Simulation summary

(11-20)-oriented Sn2GeSeTe2 surface [P3m1], 8.5 Å film / HSE06@PBE / computed Eg^dir: 1.016 eV